- Gd6Zn23 in #225: DFT (PBEsol) ΔH_f -0.3 eV per atom
- ZrCr5P3 in P21/m, (100) surface: DFT (r2SCAN) E_vac − E_F 4.2 eV
- NaZn2GaSe4 in #121: hybrid DFT (HSE06) calculated electronic band gap 2.4 eV
- Ba3Mo2O9 in R-3c: hybrid DFT (HSE06) net magnetization 0.0 μB per atom
- Si3C in #115: DFT (r2SCAN) net magnetization 0.0 μB per atom
- Cu2ZnSiTe2S2 in #5, lithium atom occupying a zinc lattice site: the study of a defect (r2SCAN, against HSE06's band edges) defect formation enthalpy at mid-gap E_F under the growth conditions most favourable to the defect 0.00 eV
- HgBeTe2 in #122, (1 1 0) surface plane: r2SCAN+rVV10 surface energy 0.4 J/m²
- AgZn3InS5 in #20: r2SCAN+rVV10 modulus of rigidity 24 GPa, E-modulus 65 GPa
- barium zinc oxide (BaZnO2) in #152: hybrid DFT (HSE06) calculated minimum vertical gap between the valence and conduction bands 3.96 eV, calculated band gap including spin-orbit coupling 3.94 eV
- stannite Cu2CdSiTe4 in #121: HSE06 with spin-orbit coupling where it matters, averaged at 300 K, over all directions average effective mass of holes with the HSE06 hybrid functional 0.40 m_e
- Sr5V3O13 in #176: r2SCAN+rVV10 K_0 79 GPa
- As2TeSe6 in C2/m: r2SCAN+rVV10 K_0 38 GPa
- Mg4Zr3 in #139: r2SCAN+rVV10 K_0 61 GPa
- MgCd2Se2S in #36, interstitial oxygen: r2SCAN+rVV10 binding energy of a single interstitial O atom 0.78 eV, ΔV on adding one O atom 7.9 Å^3, net spin moment change of the simulation cell after inserting one oxygen atom 0.00 μ_B
- Bi3PtGe6O18 in #1: DFT (r2SCAN) (remark: the magnetic order is undecided) maximum local magnetic moment 0.45 μ_B, saturation magnetization 0.03 T, magnetic energy difference ΔE = E_other − E_FM (lowest-energy other order) 0.0 meV per magnetic atom
- ε-silver vanadium oxide in #12: hybrid DFT (HSE06) ε_∞ 5.06, lowest optical phonon frequency at Γ 49 cm⁻¹, maximum phonon frequency ω_max at Γ (with NAC) 1076 cm⁻¹
- dilanthanum trisulfide (La2S3) in #62: HSE06 with spin-orbit coupling where it matters, at 300 K valence-band DOS effective mass m_d* from HSE06 0.96 m_e
- Ba3GeCl2 in #71: r2SCAN+rVV10 equilibrium crystal shape (ECS) elongation 1.14, flatness of the equilibrium crystal shape 1.65, largest {hkl} Wulff area fraction 31 %, average surface energy of the equilibrium crystal shape 0.39 J/m², energy of formation for a particle 5 nanometres in size -1.700 eV per atom, sphericity of the Wulff shape 0.84
- Zr3Zn in I4/mmm, (100) surface: DFT (r2SCAN) surface energy 1.6 J/m²
- Co21Ge2B6 in #225: a learned potential, on slabs that it relaxed and DFT didn't area-weighted surface energy of the Wulff shape (MLIP-relaxed slabs, no DFT relaxation) 2.78 J/m², Wulff area fraction of the main facet family from slabs relaxed with a machine-learning potential but not with DFT 28 %, flatness of the equilibrium crystal shape from slabs relaxed with a machine-learning potential rather than DFT 1, elongation of the equilibrium crystal shape from slabs relaxed with a machine-learned potential rather than DFT 1, equilibrium morphology sphericity (slabs optimised by ML potential, not by DFT) 0.97
- Hf3TaRu4 in #123, (1 0 4) surface plane: DFT (r2SCAN) E_vac − E_F 4.5 eV
- Y4CI5 in #12: r2SCAN+rVV10 volume per atom 30 Å3/atom
- FePd9Ga2 in #123: DFT (r2SCAN) (remark: the magnetic order is undecided) maximum local magnetic moment 3.58 μ_B, saturation magnetization 0.00 T, modulus of the electron spin polarization P(E_F) 0.00 %, magnetic energy difference ΔE = E_other − E_FM (lowest-energy other order) -1 meV per magnetic atom
- MoB3 in R-3m, (01-15) surface: DFT (r2SCAN) E_vac − E_F 4.2 eV
- FeCo2 in #139: DFT (r2SCAN) ΔH_f -0.1 eV per atom
- Sr7MnAl16Si16O64 in P-3: DFT (r2SCAN) calculated electronic band gap 4.7 eV
- Li3AgNb8O22 in #1: r2SCANh calculated minimum vertical gap between the valence and conduction bands 3.74 eV, calculated band gap including spin-orbit coupling 3.62 eV, mass density 4.95 g/cc, E_compound − E_competing phases 36 meV atom⁻¹
- PtZn2Al in F-43m: DFT (r2SCAN) volume per atom 14 Å3/atom
- Ba2Ag(PO4)2 in #12: r2SCAN+rVV10 maximum local magnetic moment 0.44 μ_B, saturation magnetization 0.00 T, magnetic energy difference ΔE = E_other − E_FM (lowest-energy other order) -42 meV per magnetic atom
- MnSiO3 in C2/c, neutral O vacancy: DFT (r2SCAN) change in net spin moment caused by a single vacancy 0.00 μ_B
- Ca3FeAlSi3O12 in #206: r2SCAN+U calculated minimum vertical gap between the valence and conduction bands 3.02 eV
- Cs3P2 in C2/c: r2SCAN+rVV10 modulus of rigidity 7 GPa, E-modulus 19 GPa